Simulation summary

SiCl3N(C(CH3)(NCH3))(CH3) adsorbed on Ru/Si-terminated CsCl-type RuSi(110) by r²SCAN+rVV10//rev-vdW-DF2 (remark: the same calculation in rev-vdW-DF2 missed its lab check; an adsorbed state has a lower form, perhaps behind a barrier; a lower, chelated state may have been missed) -> adsorption energy E_ads (negative = bound) -0.81 eV, formation energy relative to CH₄(g), NH₃(g), SiH₄(g), HCl(g) and H₂(g) 1.12 eV
SiCl₃I on the Si-terminated IrSi(011) surface (axes b < a < c) by RPBE//rev-vdW-DF2 (remark: the same calculation in rev-vdW-DF2 missed its lab check) -> adsorption energy E_ads (negative = bound) 0.30 eV, formation energy with HCl(g), SiH₄(g), HI(g) and H₂(g) as reference species -2.31 eV